r²SCAN+rVV10 gives AgAcFr2Cl6 [Fm-3m, cubic] a mean Bader charge on francium atoms of 0.89 e, a mean Bader charge on silver atoms of 0.64 e, a mean Bader charge on actinium atoms of 2.21 e and a mean Bader charge on chlorine atoms of -0.77 e.
r²SCAN+U predicts that Cu3K2P4O12F4 [P21/c, monoclinic] has a mean Bader charge on potassium atoms of 0.91 e, a mean Bader charge on copper atoms of 1.33 e, a mean Bader charge on phosphorus atoms of 3.88 e, a mean Bader charge on oxygen atoms of -1.50 e and a mean Bader charge on fluorine atoms of -0.84 e.